1. 312 MAX phase C₂GeTi₃, +1.5% biaxial strain in the (0001) plane: MACE-MPA-0 (machine-learned potential) E_strain 7.154 meV/atom, average of the two in-plane principal stresses (tension taken as positive) 5.986 GPa
2. Bi2TiAlO6 [P4/mmm]: PBEsol atomic volume 11.4 Å³/atom
3. AlBa₄FeNb₂O₁₂ [Amm2]: PBE highest spin moment of any atom 3.914 μB
4. Ge₃O₈Ti [C2/m], on the lattice of TiSi3O8: LAK theoretical E_g^dir 3.167 eV
5. MoO₉W₂ [P4/mmm], at 10 GPa: rSCAN theoretical E_g^dir 0.866 eV
6. BNiPd [Pmn2₁]: PBEsol atomic volume 11.0 Å³/atom
7. cubic F₂Sr: PBE+D3 theoretical band gap 6.80 eV
8. Y3TlZnP4 [P-43m]: PBE average electron effective mass 0.67 m_e
9. C, freestanding sheet, -2.4% biaxial strain in its plane: PBEsol theoretical band gap 0.00 eV
10. delta-HfN: optB88-vdW heat of formation -2.13 eV per atom; vs experimental value: formation enthalpy = -368.84 kJ/mol, or -1.9114 eV/atom (298 K)
11. HfMoS₆Ti, freestanding sheet, on the lattice of HfSnMoS6: PBEsol avg. NN distance r_NN 2.474 Å, thickness between the outermost atoms 2.751 Å, average distance from the Ti site to its 6 nearest neighbors 2.465 Å
12. Au₂O₄RbTl [Amm2]: PBEsol (remark: doubtful) heat of formation -0.62 eV per atom